First-principles data

Experimentally, ZrN (Fm-3m) has a work function of 3.9 eV. When the B1 ZrN (001) surface (6.8 Å film) is calculated with BLYP, the work function is 2.0 eV.

Experiment gives Zr3GeO8 (I-42m) a = 5.005, c = 10.55 Å (neutron diffraction). When Zr3GeO8 (I-42m) is calculated with GGA-PBEsol, the a-axis lattice constant is 4.994 Å and the c-axis length is 10.41 Å.